Formula & Case & Theory & Remark & Result \\
\hline
otherwise H-covered Si(001)-2×1 with rebonded SB steps & reaction Sb(CH3)3(g) → Sb(CH3)2* + CH3* (dissociative adsorption) at two neighbouring rebonded atoms at a step's foot (bare Si and bare Si), 4.73 nm² cell & transition-state theory on rev-vdW-DF2//r²SCAN+rVV10 & r2SCAN+rVV10 missed its lab check on barriers & log₁₀ of the rate of crossing the barrier from the gas, per free site, in s⁻¹, at p = 1 Torr and T = 400 °C 2.4; log₁₀ of the rate of crossing the barrier from the gas, per free site, in s⁻¹, at p = 1 Torr and T = 600 °C 2.1; log₁₀ of the rate of crossing the barrier from the gas, per free site, in s⁻¹, at p = 1 Torr and T = 800 °C 2.0; log₁₀ of the rate of crossing the barrier from the gas, per free site, in s⁻¹, at p = 1 Torr and T = 1000 °C 1.9; base-10 logarithm of the rate constant (s⁻¹) at 400 °C, with the adsorbed state as the initial state 3.6; base-10 logarithm of the rate constant (s⁻¹) at 600 °C, with the adsorbed state as the initial state 5.6 \\
amorphous SiO$_2$ bearing 1.4 free OH groups per nm² & ligand transfer O* + PCl3 → O-PCl2* + Cl*, which hands Cl to a top Si atom (originally bonded to 4 O), 1.45 nm² cell & transition-state theory on RPBE//r²SCAN+rVV10 & not checked against measurements; one patch of a glass that a learned potential made; the site is in a strained three-membered ring; the surface is metastable, as it has a lower form & log10 of the rate per vacant site in s⁻¹ for barrier crossing from the gas phase, 1 Torr and 150 °C -24.5; log10 of the rate per vacant site in s⁻¹ for barrier crossing from the gas phase, 1 Torr and 250 °C -19.7; log10 of the rate per vacant site in s⁻¹ for barrier crossing from the gas phase, 1 Torr and 350 °C -16.4 \\